First-principles data

FeZn$_{2}$ (#63) / SevenNet-0 (machine-learned potential) (remark: doubtful: it relaxed to a cell whose proportions differ from the given one's by over 8%) / lowest ω$_{opt}$(Γ) (< 0 if imaginary) 52.61 1/cm
Ag$_{2}$AlCu (#44) / HSE06 / calculated energy gap 0.0 eV